Calculated properties

[r2SCAN] indium bismuthide (space group P4/nmm), Li_In, 1 out of 16 (remark: doubtful: it relaxed to a cell whose proportions differ from the given one's by over 8%): density of states within about 0.4 eV of the Fermi level = 0.370 states/eV per atom
[HSE06] Ga5 Mg1 (space group R32), Ga_Mg×, simulation box of 24 atoms: density of states within about 0.4 eV of the Fermi level = 0.323 states/eV per atom
[PBEsol] Co5 Ta5 Ti1 W1 (space group Cm) (remark: not the ground state): density of states within about 0.4 eV of the Fermi level = 1.026 states/eV per atom, spin polarisation near the Fermi level = 5.27 %, largest spin moment on one atom = 1.200 μB, energy of mixing from Ti6WCo5 and Ta6WCo5 in the Immm structure = 0.471 meV/atom
[r²SCAN+D3(BJ)] TaNb3VN5 (space group P3m1): density of states within about 0.4 eV of the Fermi level = 0.144 states/eV per atom
[r2SCAN] Ag1 Al6 Ni1 Ru2 (space group Amm2): density of states within about 0.4 eV of the Fermi level = 0.182 states/eV per atom
[r2SCAN] Ni1 Pt1 Si8 Ti6 (space group Pm), v_Ti× (site 2 of 6), simulation box of 32 atoms: density of states within about 0.4 eV of the Fermi level = 0.550 states/eV per atom
[vdW-DF] C4 Cu4 Lu1 Y3 (space group I-42m): density of states within about 0.4 eV of the Fermi level = 0.327 states/eV per atom
[HISS] Ga2 Mg5 Zn1 (space group P6₃/mmc), In_Zn, 1 out of 6 (remark: doubtful): density of states within about 0.4 eV of the Fermi level = 0.220 states/eV per atom